Computed values

crystal	system	method	remark	result
amorphous Ga₂O₃	O atom (bonded to 3 Ga; 2.73 Å from the defect) at interstitial H (charge -1; as a hydroxyl; nearest metals Ga at 2.4 Å, Ga at 2.7 Å, Ga at 3.6 Å, Ga at 3.7 Å and Ga at 3.7 Å)	DFT (r2SCAN)	such values missed their lab check; a learned potential made the glass; metals trap two of the electrons, and in HSE06 such forms are almost never as stable as charge +1	¹⁷O NMR quadrupolar coupling parameter C_Q 5.79 MHz; electric field gradient asymmetry parameter 0.75
ZB gallium monoarsenide	substitutional Co impurity at the Ga site, charge -1, 3 unpaired electrons, no free-carrier scattering, 1e20 defects/cm³	HSE06 (partly with r²SCAN force constants) + T-matrix and Boltzmann transport	the same calculation in r2SCAN missed its lab check on dopants that give free carriers; the defect's scattering is probably a little low; leaves out scattering by the defect's spin or reorientation; the change in the bonds probably reaches beyond the atoms calculated	phonon thermal conductivity at 300 K with mean free paths limited to 20 nm by boundary scattering 7.07 W m-1 K-1; phonon thermal conductivity at 300 K with mean free paths limited to 100 nm by boundary scattering 15.8 W m-1 K-1; phonon thermal conductivity at 300 K with mean free paths limited to 1000 nm by boundary scattering 29.3 W m-1 K-1